DFT results

formula & symmetry & case & functional & remark & result \\
\hline
Ni$_2$Ti & Cmcm & under uniaxial strain of -1% in the [010] direction & DFT-PBEsol & without LO-TO splitting & ω$_{max}$(Γ) 291 cm⁻¹ \\
SnSiC & P$\bar{3}$m1 & under uniaxial strain of -3% in the [1$\bar{1}$00] direction & hybrid DFT (HSE06) & without LO-TO splitting & ω$_{max}$(Γ) 887 cm⁻¹ \\
Hg$_4$CdSe$_2$Te$_3$ & I$\bar{4}$m2 & - & Stillinger-Weber (force field) & without LO-TO splitting & ω$_{max}$(Γ) 204 cm⁻¹ \\
Ag3AuSe2 & R32 & - & DFT (r2SCAN) & without LO-TO splitting & ω$_{max}$(Γ) 234 cm⁻¹ \\
CdNaCsS$_2$ & I$\bar{4}$m2 & - & hybrid DFT (HSE06) & - & single-crystal elastic constant C13 10.50 GPa; single-crystal elastic constant C33 32.22 GPa; single-crystal elastic constant C44 5.09 GPa; VRH Poisson's ratio 0.290; v$_L$ (polycrystal) 3.054 km/s; S-wave velocity of the polycrystalline material 1.660 km/s \\
ZnAgPdSc & Imm2 & - & AM05 & - & density of states within about 0.4 eV of the Fermi energy 0.554 states/eV per atom \\
PtRhTa & P6$_3$/mmc & at the lattice parameters of TaRhCo & DFT-PBEsol & - & density of states within about 0.2 eV of the Fermi energy 0.482 states/eV per atom \\
CuNb$_3$ & Pm$\bar{3}$n & - & AM05 & - & density of states within about 0.2 eV of the Fermi energy 1.403 states/eV per atom \\
SnGe$_3$O$_8$ & R$\bar{3}$ & - & DFT (LDA) & - & atomic volume 9.0 A^3/atom \\
AlMgAsO & Pca2$_1$ & - & DD-r²SCANH & - & calculated E$_{gap}$ 2.66 eV \\
ZnPt$_3$CaSr & R3m & - & DFT (r2SCAN) & - & frequency of the lowest Γ-point optical mode (negative values denote imaginary frequencies) 75.06 cm⁻¹ \\
Sr2SiO4 & Fddd & - & DFT-PBEsol & - & bulk modulus B 91 GPa \\